Simulation summary

amorphous In-Ga-Zn-O (In:Ga:Zn = 5:1:6), O vacancy (charge +1; the missing O was bonded to 1 In, 1 Ga and 1 Zn; nearest metals Ga at 1.8 Å, Zn at 2.1 Å, In at 2.4 Å, Zn at 3.3 Å and Zn at 3.8 Å) by HSE06 on r2SCAN geometries (remark: not checked against measurements; a learned potential made the glass; it may ionize in a larger cell; this form is never the stable one in HSE06) → RMS field spread σ_B of the whole In, Ga and H EPR hyperfine pattern about its center of gravity 97.1 mT, standard deviation of the full EPR spectrum due to In, Ga and H hyperfine splittings excluding the largest-contributing nucleus 8.8 mT, participation ratio (PR) of the spin density as a fraction of a roughly 160-atom cell 0.031
H–Si(111) (one H on each surface Si), ordered monolayer of the alkyne C6H10 (Si-H* + R-C≡CH → Si-CH=CHR*, R = butyl), molecules packed at 3.91 per nm², 2 to a cell by optB88-vdW on rev-vdW-DF2 geometries (remark: not checked against measurements) → ΔE_rxn per molecule (vs uncoated surface + gas, negative if favourable) -2.44 eV
a-SiO₂ surface, OH coverage 4.1 nm⁻², reaction O-H* + BCl3 → O-BCl2* + HCl (first ligand exchange), slab model with a 1.45 nm² lateral cell by rev-vdW-DF2//r2SCAN+rVV10 (remark: not checked against measurements; one patch of a glass that a learned potential made) → adsorption energy before reaction (negative if bound) -0.71 eV, reaction energy from separated reactants to separated products -0.42 eV, energy of the separated products relative to the separated reactants, at the best site found -0.63 eV, reaction energy from separated reactants to adsorbed products, before desorption -0.74 eV, desorption energy of the volatile product 0.32 eV
hydroxylated rutile SnO₂(110) with 4.7 terminal OH and 4.7 bridging OH per nm², with H₂O₂ adsorbed, undissociated, 0.78 molecules/nm² by RPBE-D3//r2SCAN+rVV10 (remark: not checked against measurements; depends on the slab's thickness) → E_ads (negative for stable adsorption) -0.52 eV
loss of neutral N₂ on electron ionization of gas-phase Cu(N₂) to leave Cu⁺ and 2 free electrons by r2SCAN-D4//ωB97X-D3(BJ) (remark: not checked against measurements) → E_th (thermochemical, 0 K) 8.29 eV
InGaZnO₄ with an amorphous structure, Ga atom (bonded to 4 O; 3.25 Å from the defect) at interstitial H (charge -1; as H on metal; nearest metals Ga at 1.6 Å, Zn at 1.8 Å, Ga at 2.9 Å, In at 3.0 Å and Ga at 3.2 Å) by LAK on r2SCAN geometries (remark: such values missed their lab check; a learned potential made the glass; usually not the lowest form at this charge) → ⁷¹Ga NMR quadrupolar coupling parameter C_Q 14.6 MHz
gas-phase reaction InCl2(OEt) → InCl2(OH) + C2H4 by transition-state theory on CCSD(T)//PBE0-D3(BJ) (remark: not checked against measurements) → log10 of the first-order rate coefficient at the high-pressure limit, in s⁻¹, at 200 °C -14.5, log10 of the first-order rate coefficient at the high-pressure limit, in s⁻¹, at 300 °C -9.5, log10 of the first-order rate coefficient at the high-pressure limit, in s⁻¹, at 400 °C -6.1
the reaction Ti(N(CH3)2)2(NH3)Cl* → Ti(N(CH3)2)2(NH2)Cl* + H* on N/Ti-terminated TiN(100) by harmonic transition-state theory on optB88-vdW//rev-vdW-DF2 (remark: the same calculation in rev-vdW-DF2 missed its lab check on barriers) → log10(k_f/s⁻¹) at 200 °C 5.9, log10(k_f/s⁻¹) at 300 °C 6.8, log10(k_f/s⁻¹) at 400 °C 7.5, log10 of the reverse reaction rate per site in s⁻¹ at unit coverages and 300 °C 0.6